* Ga3RuHo [Pm-3m, no. 221]: DFT (PBEsol) (remark: 4f moments left out) net magnetic moment μ 0.00 Bohr magnetons per atom
* Ga2Mg2Se3S2 [P-3m1, no. 164]: r²SCAN+rVV10 net magnetic moment μ 0.00 Bohr magnetons per atom
* Ac3Ca [P63/mmc, no. 194]: DFT (PBEsol) net magnetic moment μ 0.00 Bohr magnetons per atom
* Rh4Ni2Ce2B [I4/mmm, no. 139]: r2SCAN meta-GGA net magnetic moment μ 0.00 Bohr magnetons per atom